First-principles data

| compound | case | functional | remark | lowest-energy charge state with the Fermi level at the Al0.25Ga0.75N valence band edge [e] | stable charge q at the Al0.25Ga0.75N conduction-band edge Fermi level position [e] |
|---|---|---|---|---|---|
| Al-on-Si substitution near the Si3N4/polar Al0.25Ga0.75N interfaces | 1.7 Å into the amorphous Si3N4 from interface 1, the metal face, (0001), of Al0.25Ga0.75N against Si3N4, at a site bonded to 4 N | r²SCAN | one site in one model; shallow levels aren't counted | 0.00 | -1 |
| N on O's site near the interface of SiO2 on the polar faces of Al0.25Ga0.75N | 2.5 Å into the amorphous SiO2 from interface 2, the N face, (000-1), of Al0.25Ga0.75N against SiO2, at a site bonded to 2 Si | HSE | one site in one model; shallow levels aren't counted; includes a wider rearrangement of the stack; a more oxidized form may be more stable | 3 | -1 |